Calculated properties

compound & symmetry & case & theory & remark & result \\
\hline
2H-WTe2 & P63/mmc & sheet, 2 layers & rev-vdW-DF2 & - & E$_{vac}$ − E$_{CBM}$ 3.8 eV \\
D019 Al$_3$Y & - & Ga$_\text{Al}$ defect, sublattice concentration 1/18 & MACE-MPA-0 (machine-learned potential) & - & energy of substitution -0.1 eV \\
intermetallic W$_2$Ag & Fmmm & (001) slab, t$_{film}$ = 13.9 Å & WC & - & DOS near E$_F$ (about ±0.2 eV) 0.850 states/eV per atom \\
magnesium zinc oxide MgZn$_5$O$_6$ & R3 & v$_\text{Zn}^{0}$ defect (site 3 of 3), 24-site supercell & DFT (PBEsol) & doubtful: the moment doesn't fit the electron count, so bands are partly filled on this k-mesh & total magnetization of the cell 1.101 μ_B; largest single-site spin moment (m$_{max}$) 0.255 μ_B \\
ordered In$_{0.6}$Ga$_{0.4}$As & Cm & (010) slab, t$_{film}$ = 6.4 Å & DFT (PBE) & - & specific surface energy 0.5 J m⁻² \\
TiMg$_2$SiO$_6$ & R3 & - & rigid-ion Morse (force field) & - & speed of sound (shear waves, polycrystal) 5.083 km s⁻¹; Debye temperature Θ$_D$ from the average sound velocity 795.7 K \\
MoZrSe$_2$Te$_2$ & Pm & v$_\text{Se}^{0}$ defect (site 2 of 2), 24-atom host supercell, chemical potentials taken from the elemental phases & r²SCAN+rVV10 & - & energy of formation 2.8 eV \\
MoReS4 & - & sheet & PW91 & - & DOS near E$_F$ (about ±0.4 eV) 0.456 states/eV per atom \\
In2SeS & R3m & sheet, 4 layers & PBE+D3(BJ) & doubtful & IP 5.9 eV \\
TaW3S8 & Pmm2 & neutral W vacancy (site 3 of 3), 24-atom cell, from the pure elements & r²SCAN+D3(BJ) & - & energy of formation 6.6 eV \\
intermetallic PdSn$_4$ & Ccce & (001) slab, t$_{film}$ = 9.6 Å & DFT (r2SCAN) & doubtful: it includes the strain energy of another functional's geometry & specific surface energy 0.7 J m⁻² \\
2H-TaS$_2$ & - & 2D form, N = 2 layers & PBE+D3(BJ) & - & cleavage energy E$_{cl}$ 0.5 J m⁻² \\